Computed values

aqueous cleavage of the Si-N bond of SiF2-NH in the ring SiF2NH(SiH2NH)2 (a cluster model of silicon nitride) by F⁻, plus 3 explicit H2O, etchant conc. 1 M, proceeding associatively | ωB97M-V/C-PCM//B3LYP-D4 (remark: this method missed its lab check; the change with temperature is unreliable; ωB97M-V's Si-N barriers are far below those from measured etch rates) | log10 of the reaction rate per bond in 1/s from the Eyring equation at 80 °C with 1 M etchant: 1.3
rocksalt magnesium oxide, aluminum at an interstitial site (Al_i), q = +3, defect density 1×10²⁰ cm⁻³, without phonon-carrier scattering | PBEsol (partly with r2SCAN force constants) + T-matrix and Boltzmann transport (remark: the same calculation in r2SCAN missed its lab check on dopants that give free carriers; the defect's scattering is probably a little low) | average inverse phonon lifetime due to defects at 2 THz: 110 ns⁻¹ | average inverse phonon lifetime due to defects at 3 THz: 440 ns⁻¹ | average inverse phonon lifetime due to defects at 4 THz: 650 ns⁻¹ | average inverse phonon lifetime due to defects at 6 THz: 250 ns⁻¹ | average inverse phonon lifetime due to defects at 8 THz: 270 ns⁻¹ | average inverse phonon lifetime due to defects at 12 THz: 350 ns⁻¹
amorphous In-Zn oxide (In:Zn = 1:1), O atom (bonded to 2 In and 2 Zn; 2.47 Å from the defect) (the lower in coupling of 2 such) at interstitial H (charge -1; as H on metal; nearest metals Zn at 1.7 Å, Zn at 1.8 Å, In at 2.8 Å, Zn at 2.9 Å and Zn at 3.1 Å) | HSE06 on r2SCAN geometries (remark: such values missed their lab check; a learned potential made the glass; usually not the lowest form at this charge) | nuclear quadrupole coupling constant C_Q of ¹⁷O: 1.64 MHz
amorphous SiC:H dielectric whose H atomic fraction is 42% (represented by Si40C44H60), one NO molecule, lowest-energy interstitial site of one cell, centre 2.11 Å from the nearest pristine host atom, shortest contact with the host N···H 1.88 Å | r2SCAN+rVV10 (remark: not checked against measurements; the glass is a bond-switching model; the search can miss sites where the gas takes an electron or reacts) | binding energy of the dissolved species in the host (free gas as zero, negative if bound): -0.27 eV | zero-point energy correction to the solution energy: 0.03 eV